DFT results

Formula	Space group	Theory	Result	experimental value
Cs₂CuTiCl₆	I4/mmm, no. 139	HSE06	mean atomic volume 27.0 A^3/atom	-
zinc-blende boron phosphide	F4̄3m, no. 216	PBEsol, fully quasi-harmonic	mean linear thermal expansion coefficient at 300 K (full QHA, PBEsol) 3.0 ppm/K	linear thermal expansion coefficient = 3.65 10⁻⁶/K (zincblende)
delta′-dititanium nitride	I4₁/amd, no. 141	r2SCAN	resistivity ρ at 300 K 38.1 micro-ohm cm	-
Mg2AlB6	P6/mmm	r2SCAN	resistivity ρ at 300 K 4.9 micro-ohm cm	-
YAu₂	I4/mmm, no. 139	isotropic Eliashberg theory in r2SCAN	Tc obtained from the isotropic Eliashberg equations with the r²SCAN functional 0.0 K	-
BaSiN2	C2/c	r2SCAN	mass density 4.94 g/cm3; energy above the convex hull of competing phases 142 meV/atom; E_coh per atom 5.30 eV/atom	-
mercury(II) iodide	Cmc2₁, no. 36	HSE06+D3	calculated min. direct gap 2.84 eV; mass density 6.73 g/cm3; energy above the convex hull of competing phases 14 meV/atom	density = 6.094 g/cm³ (β (yellow, orthorhombic)); HgI2 (red, P42/nmc): band gap = 2.14 eV (polycrystal, 298 K, reflection)
MgSc₂O₄	Pnma, no. 62	r2SCAN	mh* along the heaviest direction 4.86 m₀; splitting between the top two valence bands at the VBM 0.18 eV; minimum CB to CB+1 separation ΔE_min around the CBM 0.00 eV; minimum splitting between the top two valence bands near the VBM 0.02 eV; energy separation between the CBM and the opposite-spin conduction band edge 0.00 eV; abs(Ev↑ − Ev↓) 0.00 eV	-